DFT results

Q: What does r2SCAN meta-GGA give for VMoWSi3C6 (P3m1, #156) (superlattice with 1/1 periodicity)?
A: The E_form is 0.10 eV atom⁻¹.

Task: estimate the vdW-DF-cx result for KBaP (F-43m).
Answer: E_form -0.72 eV atom⁻¹

Q: What does SCAN give for kotulskite (PdTe) (P63/mmc)?
A: The E_form is -0.42 eV atom⁻¹.
In the lab, it shows a formation enthalpy of -9 kcal/mol (298 K).

Task: estimate the r2SCAN+rVV10 result for TaNb2WGa2 (P4mm, #99) (superlattice with 1/1 periodicity) (remark: doubtful: it includes the strain energy of another functional's geometry).
Answer: E_form -0.15 eV atom⁻¹

Q: What does MS0 give for Zn4TeSSe2 (P2221, #17) (superlattice with 2/2 periodicity) (remark: doubtful: it includes the strain energy of another functional's geometry)?
A: The E_form is -0.63 eV atom⁻¹.

Q: What does PET-OMat-S (machine-learned potential) give for YInN (P3m1, #156) (superlattice with 4/4 periodicity)?
A: The E_form is -0.51 eV atom⁻¹.

Task: estimate the r2SCAN+rVV10 result for CdHgSeS (R3m, #160) (superlattice with 1/1 periodicity) (remark: doubtful: it includes the strain energy of another functional's geometry).
Answer: E_form -0.38 eV atom⁻¹

Task: estimate the MS-B86bl result for CrTi2HfC4 (Cm, #8) (remark: doubtful: it includes the strain energy of another functional's geometry).
Answer: E_form -0.59 eV atom⁻¹

Q: What does r2SCAN meta-GGA give for Pd3CuAgSb (Pmmm, #47) (superlattice with 1/1 periodicity)?
A: The E_form is -0.22 eV atom⁻¹.

Task: estimate the DFT (PBEsol) result for SrZrN2 (R-3m, #166).
Answer: E_form -1.46 eV atom⁻¹

Task: estimate the r2SCAN meta-GGA result for CaLaGa4 (F-43m, #216).
Answer: E_form -0.55 eV atom⁻¹

Task: estimate the LAK result for CaMgZn2O2S2 (P3m1, #156) (superlattice with 2/2 periodicity) (remark: doubtful: it includes the strain energy of another functional's geometry).
Answer: E_form -1.94 eV atom⁻¹